{"compound": "Y3InN", "space_group": "No. 221", "method": "DFT-r2SCAN", "mass density [g/cm3]": 5.90, "E_compound − E_competing phases [meV per atom]": -97, "atomization energy per atom [eV per atom]": 5.09, "total DOS at the Fermi energy [per eV per atom]": 0.40}
{"compound": "half-Heusler titanium cobalt antimonide", "method": "r2SCAN+rVV10", "mass density [g/cm3]": 7.64, "E_compound − E_competing phases [meV per atom]": -284, "atomization energy per atom [eV per atom]": 4.90}
{"compound": "Hf3CoIrCuInSb2", "space_group": "No. 156", "method": "DFT-r2SCAN", "mass density [g/cm3]": 11.38, "E_compound − E_competing phases [meV per atom]": 43, "atomization energy per atom [eV per atom]": 5.32}
{"compound": "Fe2AlSi", "space_group": "No. 225", "method": "DFT-r2SCAN", "mass density [g/cm3]": 6.48, "atomization energy per atom [eV per atom]": 4.64, "total DOS at the Fermi energy [per eV per atom]": 0.632}
{"compound": "Y2ThGe2Te", "space_group": "Pmmn", "method": "DFT-r2SCAN", "mass density [g/cm3]": 7.28, "atomization energy per atom [eV per atom]": 5.06, "total DOS at the Fermi energy [per eV per atom]": 0.559}
{"compound": "NaNi2Ge2", "space_group": "No. 139", "method": "DFT-r2SCAN", "mass density [g/cm3]": 6.01, "E_compound − E_competing phases [meV per atom]": 39, "atomization energy per atom [eV per atom]": 3.85, "total DOS at the Fermi energy [per eV per atom]": 0.58}
{"compound": "Li2Zr3Sn3N", "space_group": "No. 193", "method": "DFT-r2SCAN", "mass density [g/cm3]": 6.54, "E_compound − E_competing phases [meV per atom]": 24, "atomization energy per atom [eV per atom]": 4.66, "total DOS at the Fermi energy [per eV per atom]": 0.47}
{"compound": "KNaTe", "space_group": "No. 62", "method": "r2SCAN+rVV10", "mass density [g/cm3]": 3.16, "E_compound − E_competing phases [meV per atom]": -53, "atomization energy per atom [eV per atom]": 2.73}
{"compound": "La6Cu7GaO14", "space_group": "No. 148", "method": "DFT-PBEsol", "mass density [g/cm3]": 5.62, "E_compound − E_competing phases [meV per atom]": 90}
{"compound": "half-Heusler TiIrSb", "method": "DFT-r2SCAN", "mass density [g/cm3]": 10.40, "E_compound − E_competing phases [meV per atom]": -230, "atomization energy per atom [eV per atom]": 5.72}
{"compound": "LiMgSbO4", "space_group": "I-4", "method": "DFT-r2SCAN", "mass density [g/cm3]": 4.61, "E_compound − E_competing phases [meV per atom]": 21, "atomization energy per atom [eV per atom]": 4.63}
{"compound": "CrTi4N5", "space_group": "No. 12", "method": "DFT-r2SCAN", "mass density [g/cm3]": 5.56, "E_compound − E_competing phases [meV per atom]": 27, "atomization energy per atom [eV per atom]": 6.32, "total DOS at the Fermi energy [per eV per atom]": 0.36}